We ran r2SCAN meta-GGA on BaSr(CN2)Br2 [Cm, #8] and found that its E_form is -1.6 eV/atom. We ran r2SCAN+rVV10 on Bi3CmS6 [P21/m, #11] and found that its E_form is -0.9 eV/atom. We ran r2SCAN meta-GGA on Ba2ZrGeO6 [Fm-3m] and found that its E_form is -3.0 eV/atom. When the magnesium iridium boride Mg2IrB6 [Pbam, #55] is calculated with r2SCAN meta-GGA, the E_form is -0.3 eV/atom. When the strontium magnesium copper arsenide Sr3Mg2Cu2As4 [P-3m1, #164] is calculated with r2SCAN meta-GGA, the E_form is -1.0 eV/atom. We ran r2SCAN meta-GGA on C14 Laves phase BaMg2 and found that its E_form is -0.1 eV/atom. When it is measured, the formation enthalpy is -6.4 kJ/mol (MgZn2 type (C14), 298 K). We ran r2SCAN+rVV10 on C18H16ClN2OP [P-1, #2] and found that its E_form is -0.1 eV/atom. We ran r2SCAN+rVV10 on the cesium zinc indium chloride CsZn2InCl8 [R-3, #148] and found that its E_form is -1.6 eV/atom. We ran r2SCAN meta-GGA on the holmium chromium boride HoCrB4 [Pbam, #55] and found that its E_form is -0.7 eV/atom. We ran r2SCAN meta-GGA on the palladium platinum germanide Pd5Pt4Ge4 [I4/m, #87] and found that its E_form is -0.4 eV/atom. When the lanthanum nickel antimonide LaNi4Sb2 [P42/mnm, #136] is calculated with r2SCAN meta-GGA, the E_form is -0.4 eV/atom. We ran r2SCAN meta-GGA on CrMn3Pd12 [P4/mmm] and found that its E_form is -0.3 eV/atom. We ran r2SCAN+rVV10 on intermetallic Na2Li2SrBi2 [R-3m, #166] and found that its E_form is -0.7 eV/atom. When intermetallic CrMn [Pm-3m, #221] is calculated with r2SCAN meta-GGA, the E_form is 0.0 eV/atom. When K2NbTe3O12 [R-3m, #166] is calculated with r2SCAN meta-GGA, the E_form is -1.6 eV/atom. When the cesium scandium neptunium telluride Cs2Sc2NpTe6 [C2/m, #12] is calculated with r2SCAN+rVV10, the E_form is -1.4 eV/atom. When VMn3Pd12 [P4/mmm] is calculated with r2SCAN meta-GGA, the E_form is -0.3 eV/atom. When intermetallic Nb2PdSn [P4/mmm, #123] is calculated with r2SCAN meta-GGA, the E_form is -0.3 eV/atom. When the thorium ruthenium boride ThRu3B2 [P6/mmm, #191] is calculated with r2SCAN meta-GGA, the E_form is -0.5 eV/atom. When the yttrium palladium boride YPd3B [P4mm, #99] is calculated with r2SCAN meta-GGA, the E_form is -0.7 eV/atom. We ran r2SCAN+rVV10 on C20H24CuN18O8 [P-1] and found that its E_form is -0.1 eV/atom. When Ba2Pd5P4 [Fmmm] is calculated with r2SCAN meta-GGA, the E_form is -0.8 eV/atom. We ran r2SCAN meta-GGA on Ta5VRh2 [P-4m2] and found that its E_form is -0.3 eV/atom. We ran r2SCAN meta-GGA on the sodium osmium oxide Na2Os2O7 [Imma, #74] and found that its E_form is -1.4 eV/atom.